DFT results

| Formula | Space group | System | Theory | Remark | Result |
|---|---|---|---|---|---|
| Pt | Fm-3m, #225 | freestanding nanowire (growth direction [100], diameter 1.01 nm), 21 atoms per repeat | PBEsol | this method missed its lab check on elements' work functions | work function Φ 5.33 eV |
| Mo(110), with half a layer of O in threefold hollows (2×1) | - | 1.12 nm² cell | r²SCAN+rVV10 | - | WF 5.17 eV |
| N,N'-dimethylacetamidinate on CoSi2(110) with mixed Co–Si termination | - | 1.21 nm² cell, Me-amd: N,N'-dimethylacetamidinate | rev-vdW-DF2 | - | electron work function at a surface coverage of 3.3 nm⁻² 2.36 eV; average net Bader charge on each adsorbate at 3.3 nm^-2 -0.75 e |
| AsTa | I41md, #109 | substrate-free layer, 0.52 nm thick, parallel to the (100) plane, 3 atomic layers | r2SCAN | this method missed its lab check on elements' work functions | work function Φ 4.72 eV |
| AlIr | Pm-3m, #221 | freestanding nanowire (growth direction [110], diameter 1.84 nm), 84 atoms per repeat, as Al42Ir42 | RPBE on rescaled r²SCAN geometries | this method missed its lab check on elements' work functions | work function Φ 4.33 eV |
| H-covered Ir(111) at a coverage of 15.7 H atoms/nm², starting from the clean surface | - | 0.76 nm² cell | rev-vdW-DF2//r²SCAN+rVV10 | r2SCAN+rVV10 missed its lab check on level shifts | WF 5.12 eV; modification-induced work function change, ΔΦ -0.65 eV |
| adlayer of EtCp on Al/Ni-terminated NiAl(110) | - | 1.64 nm² cell | rev-vdW-DF2 | - | electron work function at a surface coverage of 0.6 nm⁻² 4.30 eV; average net Bader charge on each adsorbate at 0.6 nm^-2 -0.89 e; electron work function at a surface coverage of 1.2 nm⁻² 3.81 eV; average net Bader charge on each adsorbate at 1.2 nm^-2 -0.92 e; electron work function at a surface coverage of 1.8 nm⁻² 3.79 eV; average net Bader charge on each adsorbate at 1.8 nm^-2 -0.60 e |
| Ru(10-11) surface with an ethylcyclopentadienyl adlayer | - | 0.93 nm² cell | rev-vdW-DF2 | a forced packing, past saturation | electron work function at a surface coverage of 4.3 nm⁻² 3.54 eV; average net Bader charge on each adsorbate at 4.3 nm^-2 -0.46 e |
| copper (111) surface with adsorbed SiCl | - | 0.9 nm² cell | rev-vdW-DF2 | at best metastable in rev-vdW-DF2 | electron work function at a surface coverage of 7.8 nm⁻² 5.68 eV; average net Bader charge on each adsorbate at 7.8 nm^-2 0.07 e; electron work function at a surface coverage of 8.9 nm⁻² 5.76 eV; average net Bader charge on each adsorbate at 8.9 nm^-2 0.05 e |
| WSi2 | I4/mmm | free-standing 0.23 nm thick (110) film, 1 atomic layer | r2SCAN | this method missed its lab check on elements' work functions; magnetic here, unlike the bulk, perhaps spuriously | work function Φ 4.75 eV |
| OH adlayer on Si-terminated NbSi2(10-12) | - | 1.53 nm² cell | rev-vdW-DF2 | the surface itself rearranges; at best metastable in rev-vdW-DF2; may be far too high, as forms that rebuild the surface were set aside | electron work function at a surface coverage of 19.6 nm⁻² 3.46 eV; average net Bader charge on each adsorbate at 19.6 nm^-2 -0.80 e |
| adlayer of acac on Al-terminated RuAl(100) | - | 1.61 nm² cell, acac: acetylacetonate | rev-vdW-DF2 | - | electron work function at a surface coverage of 3.7 nm⁻² 2.38 eV; average net Bader charge on each adsorbate at 3.7 nm^-2 -1.15 e; electron work function at a surface coverage of 5.0 nm⁻² 3.81 eV; average net Bader charge on each adsorbate at 5.0 nm^-2 -1.03 e |
| Ta | Im-3m, #229 | freestanding nanowire (growth direction [110], diameter 0.83 nm), 14 atoms per repeat | RPBE on rescaled r²SCAN geometries | this method missed its lab check on elements' work functions | work function Φ 3.34 eV |
| Al | Fm-3m | free-standing 0.69 nm thick (111) film, 3 atomic layers, with 7.3 H atoms/nm² adsorbed in an ordered layer on the top face | RPBE on rescaled r²SCAN geometries | this method missed its lab check on elements' work functions | average work function of the top and bottom surfaces 3.75 eV |
| Al2Cu | I4/mcm, #140 | substrate-free layer, 1.41 nm thick, parallel to the (110) plane, 13 atomic layers, both faces Al-terminated and cut 1.35 Å above the next Al layer | PBEsol on rescaled r²SCAN geometries | this method missed its lab check on elements' work functions | work function Φ 4.38 eV |
| an adlayer of Cp on Si-terminated MnP-type RhSi(011) (axes b < a < c) | - | 1.58 nm² cell | rev-vdW-DF2 | a forced packing, past saturation | electron work function at a surface coverage of 5.7 nm⁻² 4.25 eV; average net Bader charge on each adsorbate at 5.7 nm^-2 -0.56 e |
| Au | Fm-3m, #225 | substrate-free layer, 1.86 nm thick, parallel to the (100) plane, 9 atomic layers | r2SCAN | this method missed its lab check on elements' work functions | work function Φ 5.11 eV |
| Mo3Al | Pm-3n | free-standing 0.93 nm thick (100) film, 7 atomic layers, both faces Al/Mo-terminated | PBEsol on rescaled r²SCAN geometries | this method missed its lab check on elements' work functions | work function Φ 4.75 eV |
| W | Im-3m, #229 | freestanding nanowire (growth direction [100], diameter 1.7 nm), 45 atoms per repeat | r2SCAN | this method missed its lab check on elements' work functions | work function Φ 4.28 eV |
| an adlayer of CH2CHCH2 on Al/Co-terminated CoAl(110) | - | 0.91 nm² cell | rev-vdW-DF2 | lies above a mixture of thinner and denser layers in rev-vdW-DF2 | electron work function at a surface coverage of 5.5 nm⁻² 3.72 eV; average net Bader charge on each adsorbate at 5.5 nm^-2 -0.65 e |
| one Ca atom on free-standing graphene with a divacancy whose 4 rim atoms are each terminated by one H | - | where it lands, in a periodic sheet of 74 atoms | r²SCAN+rVV10 | - | work function Φ from the vacuum level on the atom's side 3.14 eV |
| Rh/1H-TaS2 monolayer with one upper-face S monovacancy (one Rh atom, no substrate) | - | where it lands from above, in a periodic sheet of 47 atoms | rev-vdW-DF2 | - | work function Φ from the vacuum level on the atom's side 5.90 eV |
| pseudomorphic V on Fe(110) | - | 3 monolayers | r²SCAN+rVV10 | - | WF 5.25 eV; minimum interatomic distance between the first monolayer and substrate Fe 2.51 angstrom; mean Bader charge per first-layer atom 0.24 e; size of the outermost atomic layer's Hirshfeld spin moment, per atom 0.12 Bohr magnetons; surface-layer d-band centre with respect to the Fermi level 0.86 eV |
| NiSi | Pnma, #62 | substrate-free layer, 1.67 nm thick, parallel to the (001) plane, 24 atomic layers, both faces Si-terminated and cut 0.59 Å above the next Ni layer | RPBE on rescaled r²SCAN geometries | this method missed its lab check on elements' work functions | work function Φ 4.42 eV |
| Cl/C49-TiSi2(021) (atomic adlayer, Si-terminated substrate, a < c < b) | - | 1.36 nm² cell | rev-vdW-DF2 | the surface itself rearranges; at best metastable in rev-vdW-DF2; lies above a mixture of thinner and denser layers in rev-vdW-DF2; may be far too high, as forms that rebuild the surface were set aside | electron work function at a surface coverage of 11.8 nm⁻² 5.54 eV; average net Bader charge on each adsorbate at 11.8 nm^-2 -0.68 e |
| Rh | Fm-3m, #225 | substrate-free layer, 0.95 nm thick, parallel to the (100) plane, 5 atomic layers | PBEsol on rescaled r²SCAN geometries | this method missed its lab check on elements' work functions | work function Φ 5.23 eV |
| an adlayer of SiH on Co/Si-terminated CoSi(100) | - | 1.17 nm² cell | rev-vdW-DF2 | - | electron work function at a surface coverage of 7.7 nm⁻² 4.54 eV; average net Bader charge on each adsorbate at 7.7 nm^-2 0.19 e; electron work function at a surface coverage of 10.2 nm⁻² 4.57 eV; average net Bader charge on each adsorbate at 10.2 nm^-2 0.15 e; electron work function at a surface coverage of 12.8 nm⁻² 4.60 eV; average net Bader charge on each adsorbate at 12.8 nm^-2 0.11 e |
| Nb | Im-3m, #229 | freestanding nanowire (growth direction [100], diameter 1.06 nm), 16 atoms per repeat | PBEsol on rescaled r²SCAN geometries | this method missed its lab check on elements' work functions; run without spin, though it may be magnetic | work function Φ 3.87 eV |
| NO adlayer on Al-terminated Al3Ta(110) | - | 1.4 nm² cell | rev-vdW-DF2 | the surface itself rearranges; at best metastable in rev-vdW-DF2 | electron work function at a surface coverage of 5.7 nm⁻² 5.47 eV |
| an adlayer of atomic Cl on Al/Sc-terminated Al3Sc(111) | - | 1.16 nm² cell | rev-vdW-DF2 | the surface itself rearranges | electron work function at a surface coverage of 11.2 nm⁻² 5.17 eV; average net Bader charge on each adsorbate at 11.2 nm^-2 -0.79 e |
| Cu lattice-matched in-plane to an Au(100) substrate | - | 3 monolayers | r²SCAN+rVV10 | - | WF 4.32 eV; minimum interatomic distance between the first monolayer and substrate Au 2.64 angstrom; mean Bader charge per first-layer atom 0.20 e; size of the outermost atomic layer's Hirshfeld spin moment, per atom 0.00 Bohr magnetons; surface-layer d-band centre with respect to the Fermi level -2.34 eV |
| nickel (111) surface with adsorbed HCOO | - | 0.85 nm² cell | rev-vdW-DF2 | the surface itself rearranges; at best metastable in rev-vdW-DF2; a forced packing, past saturation | electron work function at a surface coverage of 11.8 nm⁻² 7.17 eV; average net Bader charge on each adsorbate at 11.8 nm^-2 -0.52 e |